Computed values

Crystal  Symmetry  Case  Functional  Remark  Substitution energy [eV]
RbGaSbH  P3m1  Te(Sb) center, 1 in 9  r2SCAN meta-GGA  doubtful  0.1
Sr2GeTe4  Ama2  P(Te) center (site 3 of 3), 1 in 16  r2SCAN+SOC  doubtful: it includes the strain energy of another functional's geometry  2.0